Formula	Space group	Case	Functional	Remark	Result
O_i defect in amorphous In-Ga-Zn oxide, cation ratio In:Ga:Zn = 2:3:1	-	site that at defect charge 0 hosts a peroxo group, with two O–In bonds of 2.16 and 2.26 Å from one O and two of 2.16 and 2.24 Å from the other	HISS	a learned potential made the glass; not checked against measurements, and a related check on crystals missed; a single hole may be bound too weakly; one site in one model	U_eff -0.37 eV
P segregant at the Ta-terminated Cu(111)/WC-type TaN(0001) coincidence interface	-	minimum-energy interstitial site, 1 solute atom/0.66 nm², supercell matching 4:3 surface cells, rotation θ = 30°, ε(TaN) = -0.6%, -0.6%	r²SCAN	not checked against measurements; an idealized interface, with no sites tried inside the TaN	ΔE_seg (bulk Cu substitutional reference, negative = exothermic segregation) -0.44 eV
PtSrSb	#187	relaxed using the r2SCAN functional	PBEsol + Boltzmann transport with a constant mean free path	the same calculation in r2SCAN missed its lab check; without dispersion, so weakly bound layers or chains may lie too far apart; so anisotropic that a polycrystal's value can lie far from the mean	ordinary Hall coefficient R0 at 295 K in a weak field parallel to a (negative for electron-like carriers) 3.35 ×10⁻¹⁰ m³/C; ordinary Hall coefficient R0 in the low-field limit (T = 295 K, H ∥ c, negative for electrons) 4.48 ×10⁻¹⁰ m³/C; directional mean of the ordinary Hall coefficient for ωcτ ≪ 1 at 295 K (RH < 0 for electrons) 3.73 ×10⁻¹⁰ m³/C
decomposition of surface-bound NH2NH to surface-bound NHNH and hydrogen adatom on Ir(111)	-	-	optB88-vdW//rev-vdW-DF2	the same calculation in rev-vdW-DF2 missed its lab check	energy barrier for the surface reaction from the adsorbed initial state 1.08 eV
OH* adlayer on Ni–Si-terminated NiSi(010) (cell axes b < a < c)	-	1.16 nm² surface supercell	r2SCAN+rVV10//rev-vdW-DF2	not checked against measurements	average formation energy per adsorbed species at 0.9 per square nanometre, relative to H2O and H2 in the gas phase -1.39 eV; average formation energy per adsorbed species at 6.9 per square nanometre, relative to H2O and H2 in the gas phase -1.59 eV
wurtzite AlN	#186	Ru_Al defect, 1×10²⁰ cm⁻³ of defects in the +1 charge state, neglecting phonon-carrier scattering	r2SCAN + T-matrix and Boltzmann transport	this method missed its lab check on dopants that give free carriers; the defect's scattering is probably a little low	average defect scattering rate of 2 THz phonons from the force-constant difference alone 0.44 ns⁻¹; average defect scattering rate of 3 THz phonons from the force-constant difference alone 3.5 ns⁻¹; average defect scattering rate of 4 THz phonons from the force-constant difference alone 38 ns⁻¹; average defect scattering rate of 6 THz phonons from the force-constant difference alone 60 ns⁻¹; average defect scattering rate of 8 THz phonons from the force-constant difference alone 75 ns⁻¹; average defect scattering rate of 12 THz phonons from the force-constant difference alone 49 ns⁻¹
gas-phase dissociative ionization e⁻ + Hf(MeCp)(NMe2) → Hf(NMe2)⁺ + MeCp + 2 e⁻	-	-	B2GP-PLYP-D3(BJ)//ωB97X-D3(BJ)	not checked against measurements; a ground state's spin is unsure	thermochemical threshold at 0 K 10.02 eV
Ga vacancy plus added H near the amorphous Al2O3/amorphous InGa3Zn2O8 interface	-	2.2 Å from interface 1 on the amorphous InGa3Zn2O8 side	HSE	one site in one model; the defect moves or rebonds away from this site; this method missed its lab check	A_iso(17O) of the atom with the highest spin population, q = -1 -50.1 MHz